{"compound": "S in place of one Mo atom 4.4 Å below the Mo(110) surface", "method": "r2SCAN+rVV10 on rescaled rev-vdW-DF2 geometries", "remark": "the same calculation in rev-vdW-DF2 missed its lab check on pure metals", "E_sub (S from H2S(g) − H2(g), Mo to Mo(s)) [eV]": 1.35}